Calculated properties

According to DFT-r2SCAN, Y3Ni8In (space group R3m, #160) has a formation energy of -0.4 eV per atom.